DFT results

Zr3TaSi2 (space group Fmm2) by r²SCAN → energy of formation -0.76 eV/atom